DFT results

r2SCAN+rVV10 gives one adsorbed Ag atom on the bare (100) surface of TiN (non-reacted adsorption configuration) (remark: this method missed its lab check) a −E_ads, relative to the free atom (positive for stable adsorption) of 1.57 eV.

DFT-PBEsol predicts that a single palladium atom on the ruthenium (0001) surface covered by a full monolayer of hydrogen at fcc hollow sites (surface reaction allowed) (remark: the same calculation in r2SCAN+rVV10 missed its lab check; it reacts with the surface, and a lower structure may well be missing) has a −E_ads, relative to the free atom (positive for stable adsorption) of 3.45 eV.

rev-vdW-DF2 predicts that a single Cu adatom on α-cristobalite SiO2(101) with 4.9 Si-H per nm² (non-reacted adsorption configuration) (remark: the same calculation in r2SCAN+rVV10 missed its lab check) has a −E_ads, relative to the free atom (positive for stable adsorption) of 0.17 eV.

rev-vdW-DF2 gives a single Ru atom adsorbed on monolayer 1T-PtSe2 (non-reacted adsorption configuration) (remark: the same calculation in r2SCAN+rVV10 missed its lab check) a −E_ads, relative to the free atom (positive for stable adsorption) of 3.50 eV.

r2SCAN+rVV10 predicts that a single Ti adatom on hydroxylated α-Al2O3(0001), with 15.3 bridging OH per nm² (surface reaction allowed) (remark: this method missed its lab check; it reacts with the surface, and a lower structure may well be missing) has a −E_ads, relative to the free atom (positive for stable adsorption) of 1.35 eV.

r2SCAN+rVV10 predicts that a single Ag adatom on a free monolayer of MoS2, with one top S in 16 missing (unreacted with the surface) (remark: this method missed its lab check) has a −E_ads, relative to the free atom (positive for stable adsorption) of 2.67 eV.

HSE06+D3(BJ)//r2SCAN+rVV10 gives a single Ru atom adsorbed on Si(111) with a monolayer of H (one atop each top-layer Si atom) (surface reaction allowed) (remark: the same calculation in r2SCAN+rVV10 missed its lab check; it reacts with the surface, and a lower structure may well be missing) a −E_ads, relative to the free atom (positive for stable adsorption) of 3.55 eV.

DFT-PBEsol gives one Ru adatom on the clean monoclinic ZrO2(-111) surface (non-reacted adsorption configuration) (remark: the same calculation in r2SCAN+rVV10 missed its lab check; rests on an intact structure that is metastable against reacting with the surface) a −E_ads, relative to the free atom (positive for stable adsorption) of 3.61 eV.